DFT results

crystal, space group, system, theory, remark, calculated band gap [eV]
ordered AgAlS₀.₅Se₁.₅, C2, -, HISS+SOC, -, 3.0
Ga1 Mn2 Ti1, Fm3̄m, under biaxial strain of +1.2% in the (001) plane, DFT (LDA), doubtful, 0.0